Calculated properties

Crystal & Space group & Case & Functional & Result \\
\hline
tetragonal RbNaLi2Se2 & P4mm, no. 99 & cell parameters taken from RbNaLi2S2 & r²SCAN & average nearest-neighbor distance 2.709 Å; mean distance between the selenium site and the 4 closest atoms 2.531 Å \\
tetragonal W2Rh2CuAl3 & P4mm, no. 99 & - & HSE06 & volume per atom 14.3 Å³/atom \\